Computed values

| formula | symmetry | theory | remark | relative energy E$_{rel}$ (reference: P4/ncc structure) [meV/atom] |
|---|---|---|---|---|
| WSe$_{3}$ | #113 | DFT-LDA | doubtful: it includes the strain energy of another functional's geometry | 288.6 |
| WO3 | Pm-3m | CHGNet 0.3.0 (machine-learned potential) | doubtful | 2.72 |